First-principles data

compound & method & remark & result \\
\hline
cyclo[C(CHCH2)CHCHCHCH] adsorbed on Mo(110) & optB88-vdW//rev-vdW-DF2 & the same calculation in rev-vdW-DF2 missed its lab check & formation energy (reference species: CH₄(g), H₂(g)) 4.65 eV \\
Pt(CH₂)* on Pt(111) & optB88-vdW//rev-vdW-DF2 & the same calculation in rev-vdW-DF2 missed its lab check & formation energy relative to Pt(s), CH₄(g) and H₂(g) 1.59 eV \\